Calculated properties

According to r2SCAN on HSE06 geometries, iron substituting for germanium (Fe_Ge) in argutite (germanium(IV) oxide) (charge 0, spin 1, about D2h symmetry, nucleus: Fe with 6 O at 1.87 to 1.88 Å, part of the defect and with the most spin) (remark: transition-metal guests' couplings missed their lab check; the orbital term is left out, and may be large) has an isotropic ⁵⁷Fe hyperfine coupling a of -13.6 MHz and an axial ⁵⁷Fe hyperfine coupling b (A∥ = a + 2b) of 10.2 MHz.
At the DD-PBE0 on HSE06 geometries level, Fe on Ga's site next to In on Ga's site in wurtzite GaN [P63mc] (charge +1, spin 2, about Cs symmetry, nucleus: Fe with 4 N at 1.89 to 1.94 Å, part of the defect and with the most spin) (remark: transition-metal guests' couplings missed their lab check; the orbital term is left out, and may be large) shows an isotropic ⁵⁷Fe hyperfine coupling a of -13.7 MHz and an axial ⁵⁷Fe hyperfine coupling b (A∥ = a + 2b) of 1.06 MHz.